When Cr₂Ni₉W (P4/mmm, tetragonal) is calculated with DFT-r2SCAN, the μ_W is 0.10 Bohr magnetons and the μ_Cr is 2.82 Bohr magnetons.

We ran r2SCAN+U on NiO₆RhTe (P4₂nm, tetragonal) and found that its μ_Ni is 1.71 Bohr magnetons and its μ_Rh is 0.52 Bohr magnetons.

When I₈LiSc₃ (R3̄m, rhombohedral) is calculated with r2SCAN+rVV10, the μ_Sc is 0.46 Bohr magnetons.

When CoMn₂O₂₄P₆Ti₃ (P1, triclinic) is calculated with r2SCAN+U, the μ_Co is 2.61 Bohr magnetons.

When VNiRuAl (F-43m) is calculated with DFT-r2SCAN, the μ_V is 1.05 Bohr magnetons, the μ_Ni is 0.85 Bohr magnetons and the μ_Ru is 0.06 Bohr magnetons.

When Ce₂Ni₂Si₂Y (R3̄m, rhombohedral) is calculated with DFT-r2SCAN, the μ_Ce is 0.49 Bohr magnetons and the μ_Ni is -0.07 Bohr magnetons.

When Co₉LaNb₂ (R3̄m, rhombohedral) is calculated with DFT-r2SCAN, the μ_La is -0.21 Bohr magnetons and the μ_Nb is 0.03 Bohr magnetons.

When Cl₆MoRb₃ (P3̄1c, trigonal) is calculated with r2SCAN+U+rVV10, the μ_Mo is 2.18 Bohr magnetons.

We ran r2SCAN+rVV10 on Br₂OPu₂Se (Pmc2₁, orthorhombic) and found that its μ_O is -0.08 Bohr magnetons and its μ_Se is -0.08 Bohr magnetons.

We ran r2SCAN+rVV10 on EuLu2Te4 (P2/m) and found that its μ_Eu is 6.87 Bohr magnetons.

When B₂CrO₆Y (R3̄, rhombohedral) is calculated with r2SCAN+U, the μ_Cr is 2.48 Bohr magnetons.

We ran DFT-r2SCAN on B₅EuF₃O₇ (Cmc2₁, orthorhombic) and found that its μ_Eu is 6.77 Bohr magnetons.

When Br₆K₂V (C2/m, monoclinic) is calculated with r2SCAN+U+rVV10, the μ_V is 1.09 Bohr magnetons.

When BaCrF₈In₂ (P1̄, triclinic) is calculated with r2SCAN+U, the μ_Cr is 3.04 Bohr magnetons.

When CsNaPuCl6 (P-31c) is calculated with r2SCAN+U, the μ_Pu is 3.86 Bohr magnetons.

When Ag₂Br₉Cs₃Pu (P3̄m1, trigonal) is calculated with r2SCAN+U, the μ_Ag is -0.14 Bohr magnetons and the μ_Pu is 4.57 Bohr magnetons.